Simulation summary

Q: What does PBEsol give for K2AgAuO4 [P-1] (remark: doubtful)?
A: The E_form is -0.74 eV per atom.

Task: estimate the PBE result for PbSiGe2 [Pmn21].
Answer: atomic volume 27.0 Å^3/atom

Q: What does PBEsol give for a sheet of WTe2?
A: The a-axis length is 3.495 Å and the thickness t measured between outermost atomic centres is 3.622 Å.

Task: estimate the r2SCAN result for Ta on the vanadium site (Ta_V) in Pt₃V [Pm3̄m, no. 221] (1 in 8).
Answer: D(E) averaged from about 0.4 eV below to about 0.4 eV above EF 0.761 states/eV per atom, spin polarisation near the Fermi level 60.59 %, total magnetic moment per cell 10.35 Bohr magnetons and highest spin moment of any atom 1.789 Bohr magnetons

Q: What does PBEsol give for neutral interstitial O (Oᵢ) in cubic strontium titanate (40-atom cell, from the pure elements) (remark: doubtful: it includes the strain energy of another functional's geometry)?
A: The E_f is 4.09 eV.

Q: What does r2SCAN give for a free-standing 2D crystal of SnTiS₂Se₂ [C2/m, no. 12] (2 layers)?
A: The work function Φ is 6.10 eV.

Q: What does PW91 give for the (112̄0) surface of lonsdaleite silicon (3.8 Å film, hydrogen-capped)?
A: The calculated minimum direct band gap is 3.263 eV.
Experiment gives bulk Si (Fd-3m) a smallest direct gap of 3.48 eV.

Q: What does PBEsol give for the (110) surface of Ta2CuAl [Pmmm] (6.9 Å film)?
A: The work function Φ is 4.59 eV.

Task: estimate the PBE result for Mo2C [Pbcn].
Answer: atomic volume 12.5 Å^3/atom

Q: What does PBE give for the (001) surface of rock-salt yttrium arsenide (14.6 Å film)?
A: The work function Φ is 4.04 eV.

Q: What does PBEsol give for the (101̄0) surface of TaSiC₂ [P6₃mc, no. 186] (5.6 Å film)?
A: The D(E) averaged from about 0.2 eV below to about 0.2 eV above EF is 0.414 states/eV per atom.

Task: estimate the WC result for NbMo2 [P-3m1].
Answer: D(E) averaged from about 0.2 eV below to about 0.2 eV above EF 0.547 states/eV per atom

Task: estimate the MACE-MPA-0 (machine-learned potential) result for In3PAsSb [P3m1].
Answer: B0 50 GPa

Task: estimate the PBE result for L12 Ni3Fe [Pm-3m].
Answer: D(E) averaged from about 0.2 eV below to about 0.2 eV above EF 0.766 states/eV per atom, average Fermi velocity 3.165 10⁵ m/s, spin polarisation near the Fermi level -60.84 % and highest spin moment of any atom 2.899 Bohr magnetons
Measurements on Ni3Fe (Pm-3m) find an ordered moment of 2.99 μB (Cu3Au type, for Fe, ordered state).

Q: What does PBE give for the (010) surface of TaWGe2Si2 [Amm2] (7.0 Å film)?
A: The D(E) averaged from about 0.2 eV below to about 0.2 eV above EF is 0.684 states/eV per atom.

Task: estimate the PBE result for the (101̄0) surface of Ga₅InP₃As₃ [P31m, no. 157] (18.1 Å film).
Answer: mean NN distance 2.417 Å, film thickness measured between the outermost atomic centers 17.04 Å and smallest interatomic separation 2.328 Å